DFT results

We ran r2SCAN on BaPtTaO6 in P312 and found that its volume is 15.6 Å³ per atom.
When Gd3MnI3 in P2_1/m is calculated with r2SCAN+rVV10, the volume is 32.6 Å³ per atom.
We ran r2SCAN on RbTl(H2PO4)2 in P2_1 and found that its volume is 13.1 Å³ per atom.
We ran r2SCAN on Nb5MoRu2 in I4/mmm and found that its volume is 16.4 Å³ per atom.